compound	space group	system	functional	remark	result
the Mo adatom on Mo/Si-terminated C11b MoSi2(110)	-	ideal cut	PBEsol + transition-state theory with r²SCAN vibrations	the same calculation in r2SCAN missed its lab check on pure metals' adatoms; its lowest form is Mo on Si's site plus Si adatom; this ideal face wouldn't be stable in equilibrium	log10 of the defect diffusion coefficient in cm²/s at 300 °C perpendicular to [-110] -17.5
CaSi2	R-3m	Ca-Si divacancy	PBEsol + transition-state theory with r²SCAN vibrations	the same calculation in r2SCAN missed its lab check on diffusion in compounds; the path runs obliquely to this direction	log10 of the basal-plane defect diffusion coefficient in cm²/s at 300 °C -7.6
V_Pd at the Si-terminated (011) surface of MnP-type PdSi	-	ideal cut, lowest-energy termination	r²SCAN + transition-state theory with r²SCAN vibrations	this method missed its lab check on pure metals' adatoms; its lowest form is Si vacancy plus Si on Pd's site; a lower path may exist; this ideal face wouldn't be stable in equilibrium	log10 of the defect diffusion coefficient in cm²/s at 300 °C perpendicular to [100] -11.0; base-10 logarithm of the surface mass-transport coefficient δD in cm³ s⁻¹ across [100] at 100 °C, stoichiometric material -26.5; base-10 logarithm of the surface mass-transport coefficient δD in cm³ s⁻¹ across [100] at 300 °C, stoichiometric material -20.7; base-10 logarithm of the surface mass-transport coefficient δD in cm³ s⁻¹ across [100] at 400 °C, stoichiometric material -19.1